Computed values

## ordered In0.6Al0.4P0.4Sb0.6 (space group R3m, rhombohedral), (0001) plane strained biaxially by +3%
GAM results
total energy per atom referenced to zero strain: 15.44 meV/atom
half-trace of the in-plane stress tensor (compression negative): 2.614 GPa

## CuAgAl2C2O2Cl8 (space group P1, triclinic), +0.75% uniaxial deformation along [010]
r2SCAN+D3(BJ) results
total energy per atom referenced to zero strain: 0.118 meV/atom
stress along the uniaxial loading direction (positive for tension): 0.212 GPa

## ordered Hg0.25Zn0.75Se0.5Te0.5 (space group P3m1, trigonal), [11-20] axis strained by +3%, remaining dimensions unchanged
N12 results
total energy per atom referenced to zero strain: 4.627 meV/atom
stress along the uniaxial loading direction (positive for tension): 2.039 GPa

## Zn3S2Se (space group I-4m2, tetragonal), (100) plane strained biaxially by -1%
GGA-PBEsol results
total energy per atom referenced to zero strain: 2.235 meV/atom
half-trace of the in-plane stress tensor (compression negative): -1.396 GPa

## ordered Mg0.5Zn0.5BeS2 (space group P-42m, tetragonal), (001) plane strained biaxially by -1%
r²SCAN results
total energy per atom referenced to zero strain: 1.276 meV/atom
half-trace of the in-plane stress tensor (compression negative): -1.180 GPa

## zincblende aluminium nitride, -0.5% uniaxial deformation along [111]
GGA-PBEsol results
total energy per atom referenced to zero strain: 0.351 meV/atom
stress along the uniaxial loading direction (positive for tension): -2.079 GPa

## zincblende gallium(III) arsenide (space group F-43m, cubic), +2.4% uniaxial deformation along [111]
SG4 results
total energy per atom referenced to zero strain: 4.952 meV/atom
stress along the uniaxial loading direction (positive for tension): 3.030 GPa

## Sc2CS (space group R3m), +2% biaxial strain in the (0001) plane, other dimensions held
vdW-DF results
total energy per atom referenced to zero strain: 10.79 meV/atom
half-trace of the in-plane stress tensor (compression negative): 5.420 GPa

## Ga4P2AsSb (space group P3m1), +1% uniaxial strain along [1-100]
PET-OMat-S (machine-learned potential) results
total energy per atom referenced to zero strain: 0.634 meV/atom
stress along the uniaxial loading direction (positive for tension): 0.875 GPa

## zincblende cadmium(II) sulfide (space group F-43m, cubic), +2% uniaxial deformation along [001]
vdW-DF-cx results
total energy per atom referenced to zero strain: 0.745 meV/atom
stress along the uniaxial loading direction (positive for tension): 0.484 GPa

## scheelite zirconium orthogermanate, (001) plane strained biaxially by +1.5%
rigid-ion Morse (force field) results
total energy per atom referenced to zero strain: 8.573 meV/atom
half-trace of the in-plane stress tensor (compression negative): 8.429 GPa

## In4N2PAs (space group I-4, tetragonal), (001) plane strained biaxially by +3%
optB88-vdW results
total energy per atom referenced to zero strain: 9.692 meV/atom
half-trace of the in-plane stress tensor (compression negative): 2.402 GPa